Relaxed structures from a DFT study of these cases:
- S in place of one Si atom in the top plane of the Ni/Si-terminated NiSi(010) surface; axes b < a < c
- S in place of one Si atom 1.6 Å below the Ni/Si-terminated NiSi(010) surface; axes b < a < c
- S in place of one Si atom 3.3 Å below the Ni/Si-terminated NiSi(010) surface; axes b < a < c
- S in place of one Si atom 5.0 Å below the Ni/Si-terminated NiSi(010) surface; axes b < a < c

They can include metastable forms, forms that only their symmetry keeps from distorting, and reference structures, such as a clean host or a free molecule. Many lattices were held, and may come from another functional. Learned potentials proposed many of the starting structures, and made any amorphous part.

A slab (28 Ni, 1 S and 27 Si atoms), relaxed in rev-vdW-DF2 with the first 16 atoms held:
56
Lattice="7.6088 0 0 -0.6272 7.5829 0 0 0 23.6" pbc="T T F"
Ni 6.301 1.15 5.5
Ni 0.941 2.583 5.5
Si 3.208 2.787 5.5
Si 6.317 3.427 5.5
Ni 2.183 4.942 5.5
Ni 4.431 6.374 5.5
Si 6.699 6.578 5.5
Si 2.199 7.218 5.5
Si 4.782 0.365 7.181
Si 0.283 1.005 7.181
Ni 2.55 1.209 7.181
Ni 4.799 2.641 7.181
Si 0.664 4.156 7.181
Si 3.774 4.796 7.181
Ni 6.041 5 7.181
Ni 0.681 6.433 7.181
Si 3.198 2.783 8.845
Si 6.32 3.413 8.835
Si 6.682 6.589 8.827
Si 2.208 7.211 8.835
Ni 6.287 1.142 8.873
Ni 0.93 2.571 8.885
Ni 2.177 4.933 8.87
Ni 4.419 6.365 8.872
Si 4.761 0.369 10.528
Si 0.28 0.977 10.53
Ni 2.553 1.2 10.536
Ni 4.802 2.646 10.536
Si 0.635 4.172 10.516
Si 3.782 4.771 10.519
Ni 6.048 5.004 10.504
Ni 0.683 6.443 10.497
Ni 6.297 1.147 12.191
Ni 0.934 2.597 12.161
Si 3.201 2.782 12.205
Si 6.324 3.449 12.221
Ni 2.176 4.922 12.168
Ni 4.434 6.352 12.157
Si 6.714 6.561 12.211
Si 2.151 7.178 12.222
Si 4.738 0.347 13.809
Si 0.312 1.011 13.82
Si 3.818 4.777 13.834
Ni 2.558 1.189 13.871
Ni 4.8 2.623 13.867
Si 0.697 4.173 13.893
Ni 6.089 4.988 13.92
Ni 0.641 6.465 13.96
Ni 6.289 1.033 15.316
Ni 0.944 2.528 15.4
Ni 2.242 4.921 15.385
Ni 4.44 6.358 15.377
Si 3.187 2.859 15.508
Si 6.415 3.274 15.459
Si 2.319 7.176 15.502
S 6.567 6.635 15.722

A slab (28 Ni, 1 S and 27 Si atoms), relaxed in rev-vdW-DF2 with the first 16 atoms held:
56
Lattice="7.6088 0 0 -0.6272 7.5829 0 0 0 23.6" pbc="T T F"
Ni 6.301 1.15 5.5
Ni 0.941 2.583 5.5
Si 3.208 2.787 5.5
Si 6.317 3.427 5.5
Ni 2.183 4.942 5.5
Ni 4.431 6.374 5.5
Si 6.699 6.578 5.5
Si 2.199 7.218 5.5
Si 4.782 0.365 7.181
Si 0.283 1.005 7.181
Ni 2.55 1.209 7.181
Ni 4.799 2.641 7.181
Si 0.664 4.156 7.181
Si 3.774 4.796 7.181
Ni 6.041 5 7.181
Ni 0.681 6.433 7.181
Si 3.203 2.79 8.843
Si 6.318 3.414 8.839
Si 6.673 6.584 8.825
Si 2.213 7.21 8.836
Ni 6.291 1.141 8.87
Ni 0.932 2.577 8.88
Ni 2.179 4.929 8.88
Ni 4.418 6.358 8.864
Si 4.772 0.351 10.535
Si 0.277 0.984 10.534
Ni 2.556 1.21 10.521
Ni 4.804 2.643 10.531
Si 0.653 4.155 10.537
Si 3.792 4.806 10.548
Ni 6.053 5 10.52
Ni 0.669 6.43 10.49
Ni 6.307 1.125 12.189
Ni 0.949 2.571 12.188
Si 3.202 2.812 12.187
Si 6.333 3.416 12.198
Ni 2.188 4.932 12.198
Ni 4.421 6.369 12.239
Si 6.712 6.554 12.212
Si 2.151 7.186 12.152
S 4.768 0.421 13.93
Si 0.351 0.974 13.854
Ni 2.591 1.17 13.856
Ni 4.773 2.638 13.869
Si 0.674 4.153 13.893
Si 3.796 4.766 13.903
Ni 6.067 4.978 13.877
Ni 0.713 6.431 13.88
Ni 6.303 1.116 15.344
Ni 0.915 2.527 15.423
Ni 2.172 4.914 15.43
Ni 4.42 6.388 15.373
Si 6.399 3.384 15.516
Si 3.16 2.851 15.552
Si 6.706 6.619 15.556
Si 2.208 7.183 15.612

A slab (28 Ni, 1 S and 27 Si atoms), relaxed in rev-vdW-DF2 with the first 16 atoms held:
56
Lattice="7.6088 0 0 -0.6272 7.5829 0 0 0 23.6" pbc="T T F"
Ni 6.301 1.15 5.5
Ni 0.941 2.583 5.5
Si 3.208 2.787 5.5
Si 6.317 3.427 5.5
Ni 2.183 4.942 5.5
Ni 4.431 6.374 5.5
Si 6.699 6.578 5.5
Si 2.199 7.218 5.5
Si 4.782 0.365 7.181
Si 0.283 1.005 7.181
Ni 2.55 1.209 7.181
Ni 4.799 2.641 7.181
Si 0.664 4.156 7.181
Si 3.774 4.796 7.181
Ni 6.041 5 7.181
Ni 0.681 6.433 7.181
Si 3.194 2.795 8.831
Si 6.316 3.42 8.848
Si 6.684 6.572 8.841
Si 2.217 7.195 8.82
Ni 6.288 1.138 8.874
Ni 0.926 2.58 8.87
Ni 2.173 4.926 8.861
Ni 4.423 6.361 8.874
Si 0.28 0.994 10.52
Ni 2.537 1.197 10.472
Ni 4.777 2.633 10.512
Si 0.662 4.177 10.54
Si 3.782 4.8 10.536
Ni 6.059 4.999 10.534
Ni 0.702 6.45 10.509
Si 4.765 0.345 10.556
Ni 6.284 1.123 12.139
Si 3.143 2.748 12.142
Ni 0.9 2.588 12.174
Si 6.312 3.371 12.163
Ni 2.195 4.944 12.215
Ni 4.42 6.34 12.18
Si 6.722 6.661 12.185
Si 2.273 7.242 12.197
Ni 6.079 5.05 13.645
Ni 4.711 2.494 13.727
Ni 2.46 1.209 13.786
Si 3.873 4.671 13.783
Si 0.162 1.053 13.9
Si 0.648 4.271 13.853
Ni 0.746 6.535 13.89
Si 6.287 3.381 15.248
Si 2.869 7.31 15.17
Ni 5.922 0.985 15.334
Ni 0.849 2.657 15.317
Ni 2.288 4.946 15.317
Si 3.122 2.731 15.426
Si 6.674 6.669 15.364
Ni 4.622 5.941 15.465
S 4.134 1.241 16.786

A slab (28 Ni, 1 S and 27 Si atoms), relaxed in rev-vdW-DF2 with the first 16 atoms held:
56
Lattice="7.6088 0 0 -0.6272 7.5829 0 0 0 23.6" pbc="T T F"
Ni 6.301 1.15 5.5
Ni 0.941 2.583 5.5
Si 3.208 2.787 5.5
Si 6.317 3.427 5.5
Ni 2.183 4.942 5.5
Ni 4.431 6.374 5.5
Si 6.699 6.578 5.5
Si 2.199 7.218 5.5
Si 4.782 0.365 7.181
Si 0.283 1.005 7.181
Ni 2.55 1.209 7.181
Ni 4.799 2.641 7.181
Si 0.664 4.156 7.181
Si 3.774 4.796 7.181
Ni 6.041 5 7.181
Ni 0.681 6.433 7.181
Si 3.202 2.786 8.835
Si 6.698 6.574 8.848
Si 2.204 7.213 8.847
Ni 6.294 1.137 8.874
Ni 0.928 2.569 8.877
Si 6.299 3.409 8.851
Ni 2.168 4.93 8.885
Ni 4.431 6.371 8.862
Si 4.785 0.349 10.539
Si 0.285 0.973 10.528
Ni 2.569 1.198 10.537
Si 0.618 4.16 10.519
Si 3.786 4.815 10.498
Ni 6.043 4.994 10.536
Ni 0.69 6.432 10.542
Ni 4.793 2.646 10.55
Ni 6.301 1.136 12.193
Ni 0.934 2.584 12.189
S 3.133 2.764 12.202
Si 6.343 3.414 12.22
Ni 2.2 4.903 12.192
Ni 4.43 6.328 12.19
Si 6.695 6.588 12.219
Si 2.217 7.171 12.23
Ni 4.758 2.639 13.839
Si 4.804 0.342 13.882
Si 0.293 1.002 13.902
Ni 2.58 1.198 13.898
Si 0.633 4.172 13.912
Si 3.786 4.843 13.949
Ni 6.035 4.986 13.874
Ni 0.676 6.441 13.884
Ni 6.274 1.112 15.434
Ni 0.91 2.566 15.437
Ni 2.149 4.929 15.443
Si 6.328 3.374 15.508
Ni 4.415 6.374 15.49
Si 6.672 6.636 15.543
Si 2.269 7.21 15.547
Si 3.186 2.875 15.581

A slab (28 Ni, 1 S and 27 Si atoms), relaxed in rev-vdW-DF2 with the first 16 atoms held:
56
Lattice="7.6088 0 0 -0.6272 7.5829 0 0 0 23.6" pbc="T T F"
Ni 6.301 1.15 5.5
Ni 0.941 2.583 5.5
Si 3.208 2.787 5.5
Si 6.317 3.427 5.5
Ni 2.183 4.942 5.5
Ni 4.431 6.374 5.5
Si 6.699 6.578 5.5
Si 2.199 7.218 5.5
Si 4.782 0.365 7.181
Si 0.283 1.005 7.181
Ni 2.55 1.209 7.181
Ni 4.799 2.641 7.181
Si 0.664 4.156 7.181
Si 3.774 4.796 7.181
Ni 6.041 5 7.181
Ni 0.681 6.433 7.181
Si 6.286 3.403 8.806
Si 6.682 6.601 8.83
Si 2.213 7.206 8.836
Ni 6.298 1.143 8.878
Ni 0.93 2.575 8.896
Si 3.215 2.77 8.85
Ni 2.184 4.917 8.874
Ni 4.428 6.356 8.882
Si 4.758 0.363 10.533
Si 0.293 0.95 10.53
Ni 2.561 1.198 10.529
Ni 4.832 2.645 10.529
S 0.666 4.217 10.529
Si 3.817 4.766 10.535
Ni 6.078 4.974 10.536
Ni 0.674 6.425 10.531
Ni 6.301 1.146 12.184
Ni 0.933 2.582 12.152
Si 3.222 2.765 12.216
Ni 2.186 4.917 12.193
Ni 4.431 6.357 12.183
Si 6.689 6.606 12.235
Si 2.213 7.208 12.226
Si 6.273 3.397 12.263
Si 4.792 0.367 13.885
Si 0.306 1.044 13.873
Ni 2.567 1.197 13.894
Ni 4.774 2.643 13.923
Si 0.671 4.146 13.902
Si 3.77 4.792 13.889
Ni 6.051 4.991 13.869
Ni 0.678 6.44 13.883
Ni 6.293 1.131 15.422
Ni 2.161 4.918 15.448
Ni 4.412 6.349 15.425
Ni 0.908 2.561 15.47
Si 6.665 6.65 15.505
Si 2.27 7.187 15.542
Si 3.155 2.854 15.555
Si 6.381 3.415 15.554
